Simulation summary

gaseous Si(CH2Ph)F2, name: (benzyl)difluorosilicon by ωB97M-V//ωB97X-D3(BJ) (remark: not checked against measurements) → adiabatic ionisation potential (AIP) for forming the rearranged cation 6.66 eV
gaseous BF2(NH3), name: amminedifluoroboron by ωB97M-V//ωB97X-D3(BJ) (remark: not checked against measurements; a structure keeps a stray imaginary mode) → adiabatic IE 5.24 eV
gaseous RuI3, name: ruthenium triiodide by B2GP-PLYP-D3(BJ)//ωB97X-D3(BJ) (remark: not checked against measurements; a ground state's spin is unsure) → adiabatic IE 8.10 eV
gaseous c-C4F8, name: octafluorocyclobutane by ωB97M-V//ωB97X-D3(BJ) → adiabatic IE 11.25 eV, adiabatic electron affinity 0.69 eV
gaseous CF3SO3H, name: trifluoromethanesulfonic acid by B2GP-PLYP-D3(BJ)//ωB97X-D3(BJ) → adiabatic IE 11.45 eV
gaseous GaHEt2, name: diethylhydridogallium by PBE0-D3(BJ)//ωB97X-D3(BJ) (remark: not checked against measurements) → adiabatic IE 8.15 eV
gaseous HNO3, name: nitric acid by ωB97M-V//ωB97X-D3(BJ) (remark: not checked against measurements) → first adiabatic ionization energy (cation fragmented but still loosely held together) 11.23 eV, adiabatic electron affinity (anion strongly elongated) 0.80 eV
gaseous CoOF, name: fluorooxocobalt by PBE0-D3(BJ)//ωB97X-D3(BJ) (remark: not checked against measurements; a ground state's spin is unsure) → adiabatic IE 11.32 eV
gaseous MeN=CH2, name: N-methylmethanimine by r2SCAN-D4//ωB97X-D3(BJ) → adiabatic IE 8.73 eV
gaseous GaMeCl2, name: dichloro(methyl)gallium by CCSD(T)//ωB97X-D3(BJ) (remark: not checked against measurements) → adiabatic IE 10.39 eV, adiabatic electron affinity 1.11 eV, VDE (anion) 2.35 eV
gaseous CBr3, name: tribromomethyl radical by PBE0-D3(BJ)//ωB97X-D3(BJ) → adiabatic IE 7.82 eV
gaseous P(NHMe)2, name: bis(methylamido)phosphorus by ωB97M-V//ωB97X-D3(BJ) (remark: not checked against measurements) → adiabatic IE 5.46 eV
gaseous Mn(O2CH)2, name: bis(formato)manganese by B2GP-PLYP-D3(BJ)//ωB97X-D3(BJ) (remark: not checked against measurements) → adiabatic IE 9.05 eV
gaseous ZrF3Cl, name: chlorotrifluorozirconium by ωB97M-V//ωB97X-D3(BJ) (remark: not checked against measurements) → adiabatic IE 11.86 eV, adiabatic electron affinity 0.87 eV, VDE (anion) 2.03 eV
gaseous HfF4, name: hafnium tetrafluoride by ωB97M-V//ωB97X-D3(BJ) (remark: not checked against measurements) → adiabatic IE 14.04 eV, adiabatic electron affinity 0.38 eV, VDE (anion) 2.06 eV
gaseous MoClBr4, name: tetrabromochloromolybdenum by CCSD(T)//ωB97X-D3(BJ) (remark: not checked against measurements; a ground state's spin is unsure) → adiabatic IE 8.81 eV